individual Re atom on a free-standing graphene membrane with one C vacancy, its 3 undercoordinated neighbours replaced by N
functional: rev-vdW-DF2 on r²SCAN+rVV10 geometries
remark: the same calculation in r2SCAN+rVV10 missed its lab check; a second code binds it more weakly; a lower state that displaces an atom of the sheet isn't counted
binding energy (at its deepest site, against the free atom, positive if bound): 4.67 eV

molybdenum (Im-3m, cubic), interstitial-interstitial H–N complex, 2.09 Å pair in a 108-site cell, first shells of 4 Mo for H and 4 Mo for N, 1 host atom common to both
functional: PBEsol on rescaled r²SCAN geometries
remark: not checked against measurements; the interaction reaches far, so further shells and periodic images may matter
binding energy (positive if they attract): -0.341 eV

copper (Fm-3m, cubic), substitutional-interstitial Si-O pair (Si on the Cu site), pair at 1.65 Å in a cell of 108 lattice sites, no bridging host atoms, 3 Cu in the first shell of O
functional: PBEsol on rescaled r²SCAN geometries
remark: not checked against measurements
binding energy (positive if they attract): 0.492 eV

Bi/1H-MoSe2 monolayer with one upper-face Se monovacancy (one Bi atom, no substrate)
functional: RPBE on r²SCAN+rVV10 geometries
remark: the same calculation in r2SCAN+rVV10 missed its lab check
binding energy (at its deepest site, against the free atom, positive if bound): 2.23 eV
energy relative to an adatom on the pristine sheet (at its deepest site): -2.27 eV

lone tungsten (W) atom on free-standing pristine graphene, lattice stretched 6% in both in-plane directions
functional: RPBE on r²SCAN+rVV10 geometries
remark: the same calculation in r2SCAN+rVV10 missed its lab check
binding energy (at its deepest site, against the free atom, positive if bound): 0.39 eV
energy relative to the free atom (at the transition state for passing through): 2.04 eV

single Y atom on defective monolayer h-BN (free-standing, 4-atom vacancy: one B and its three first neighbours)
functional: HSE06+rVV10 on r²SCAN+rVV10 geometries
remark: the same calculation in r2SCAN+rVV10 missed its lab check
binding energy (at its deepest site, against the free atom, positive if bound): 2.68 eV
energy relative to the free atom (at the transition state for passing through): -2.65 eV
energy relative to an adatom on the pristine sheet (at its deepest site): -2.16 eV
energy relative to an adatom on the pristine sheet (at the transition state for passing through): -2.13 eV

single tungsten adatom on suspended monolayer MoS2 (1H polytype) without defects
functional: HSE06+rVV10 on r²SCAN+rVV10 geometries
remark: the same calculation in r2SCAN+rVV10 missed its lab check; a lower state that displaces an atom of the sheet isn't counted
binding energy (at its deepest site, against the free atom, positive if bound): 3.54 eV

single Sc atom on free-standing graphene with an N-doped divacancy (4 rim C atoms replaced by N)
functional: rev-vdW-DF2 on r²SCAN+rVV10 geometries
remark: the same calculation in r2SCAN+rVV10 missed its lab check
binding energy (at its deepest site, against the free atom, positive if bound): 8.35 eV
energy relative to the free atom (at the transition state for passing through): -7.25 eV
energy relative to an adatom on the pristine sheet (at its deepest site): -6.80 eV
energy relative to an adatom on the pristine sheet (at the transition state for passing through): -5.70 eV

Sn adatom on a free-standing 1T-PtSe2 monolayer containing a single top-layer Se vacancy
functional: r²SCAN+rVV10
remark: this method missed its lab check; may not be converged
binding energy (at its deepest site, against the free atom, positive if bound): 4.07 eV
energy relative to the free atom (at the transition state for passing through): -2.28 eV
energy relative to bulk Sn (at its deepest site): -0.68 eV
energy relative to bulk Sn (at the transition state for passing through): 1.11 eV
energy relative to an adatom on the pristine sheet (at its deepest site): -2.45 eV
energy relative to an adatom on the pristine sheet (at the transition state for passing through): -0.66 eV

one Fe atom on defect-free freestanding single-layer 1T-HfSe2
functional: rev-vdW-DF2 on r²SCAN+rVV10 geometries
remark: the same calculation in r2SCAN+rVV10 missed its lab check
binding energy (at its deepest site, against the free atom, positive if bound): 3.67 eV
energy relative to the free atom (at the transition state for passing through): -1.74 eV

aluminium (Fm-3m, cubic), substitutional-interstitial Cu-O pair (Cu on the Al site), supercell, N_sites = 108
functional: r2SCAN
remark: not checked against measurements; may not be converged with the k-mesh
binding energy (of the most stable configuration found, positive if they attract): 0.029 eV

single In atom on free-standing monolayer 1H-MoS2 with a V_MoS3 vacancy complex (one Mo and three neighbouring S, cut from the upper face)
functional: HSE06+rVV10 on r²SCAN+rVV10 geometries
remark: the same calculation in r2SCAN+rVV10 missed its lab check
binding energy (at its deepest site, against the free atom, positive if bound): 2.79 eV
energy relative to the free atom (at the transition state for passing through): -2.25 eV
energy relative to an adatom on the pristine sheet (at its deepest site): -1.30 eV
energy relative to an adatom on the pristine sheet (at the transition state for passing through): -0.76 eV